Calculated properties

compound & space group & system & functional & remark & formation energy (charge +1, Fermi level at VBM) [eV] & formation energy (charge 0, Fermi level at VBM) [eV] \\
\hline
BaCu2Se2 & Pnma & Ba on Cu's site, site 4c at 0.06 0.25 0.89, in the growth that favours it most & r²SCAN with HSE06 band edges & further charges may be stable & 3.64 & 5.32 \\